DFT results

1. hexagonal LaSeF in #194, n-type conduction: r²SCAN with spin–orbit coupling absolute Seebeck coefficient S(T = 300 K) at doping level N = 1e+18 cm⁻³ -392 uV/K, absolute Seebeck coefficient S(T = 300 K) at doping level N = 1e+19 cm⁻³ -203 uV/K, absolute Seebeck coefficient S(T = 300 K) at doping level N = 1e+20 cm⁻³ -65 uV/K
2. Sr2Al2SiO7 in P21, holes: r²SCAN with spin–orbit coupling (remark: The holes are so heavy that they may hop rather than move in bands, which the calculation assumes) absolute Seebeck coefficient S(T = 300 K) at doping level N = 1e+18 cm⁻³ 735 uV/K, absolute Seebeck coefficient S(T = 300 K) at doping level N = 1e+19 cm⁻³ 536 uV/K, absolute Seebeck coefficient S(T = 300 K) at doping level N = 1e+20 cm⁻³ 339 uV/K, absolute Seebeck coefficient S(T = 300 K) at doping level N = 1e+21 cm⁻³ 149 uV/K
3. langasite-type Ca3Ga3TaSi2O14, n-type conduction: HSE06 with spin–orbit coupling absolute Seebeck coefficient S(T = 300 K) at doping level N = 1e+18 cm⁻³ -471 uV/K, absolute Seebeck coefficient S(T = 300 K) at doping level N = 1e+19 cm⁻³ -278 uV/K, absolute Seebeck coefficient S(T = 300 K) at doping level N = 1e+20 cm⁻³ -117 uV/K, absolute Seebeck coefficient S(T = 300 K) at doping level N = 1e+21 cm⁻³ -44 uV/K
4. cubic (NH4)2NaInF6 in #225, n-type conduction: r²SCAN with spin–orbit coupling absolute Seebeck coefficient S(T = 300 K) at doping level N = 1e+18 cm⁻³ -418 uV/K, absolute Seebeck coefficient S(T = 300 K) at doping level N = 1e+19 cm⁻³ -226 uV/K, absolute Seebeck coefficient S(T = 300 K) at doping level N = 1e+20 cm⁻³ -76 uV/K
5. orthorhombic Y3BiO6 in #36, p-type conduction: r²SCAN with spin–orbit coupling absolute Seebeck coefficient S(T = 300 K) at doping level N = 1e+18 cm⁻³ 559 uV/K, absolute Seebeck coefficient S(T = 300 K) at doping level N = 1e+19 cm⁻³ 362 uV/K, absolute Seebeck coefficient S(T = 300 K) at doping level N = 1e+20 cm⁻³ 180 uV/K, absolute Seebeck coefficient S(T = 300 K) at doping level N = 1e+21 cm⁻³ 62 uV/K
6. rhombohedral Sr7Zr(BO3)6 in #148, n-type conduction: r²SCAN with spin–orbit coupling absolute Seebeck coefficient S(T = 300 K) at doping level N = 1e+18 cm⁻³ -554 uV/K, absolute Seebeck coefficient S(T = 300 K) at doping level N = 1e+19 cm⁻³ -357 uV/K, absolute Seebeck coefficient S(T = 300 K) at doping level N = 1e+20 cm⁻³ -173 uV/K, absolute Seebeck coefficient S(T = 300 K) at doping level N = 1e+21 cm⁻³ -31 uV/K
7. cubic ZnBe3Te4 in #215, p-type conduction: HSE06 with spin–orbit coupling absolute Seebeck coefficient S(T = 300 K) at doping level N = 1e+18 cm⁻³ 447 uV/K, absolute Seebeck coefficient S(T = 300 K) at doping level N = 1e+19 cm⁻³ 254 uV/K, absolute Seebeck coefficient S(T = 300 K) at doping level N = 1e+20 cm⁻³ 94 uV/K, absolute Seebeck coefficient S(T = 300 K) at doping level N = 1e+21 cm⁻³ 27 uV/K
8. CaMg2ZnF8 in Cmmm, electrons: r²SCAN with spin–orbit coupling absolute Seebeck coefficient S(T = 300 K) at doping level N = 1e+18 cm⁻³ -419 uV/K, absolute Seebeck coefficient S(T = 300 K) at doping level N = 1e+19 cm⁻³ -227 uV/K, absolute Seebeck coefficient S(T = 300 K) at doping level N = 1e+20 cm⁻³ -76 uV/K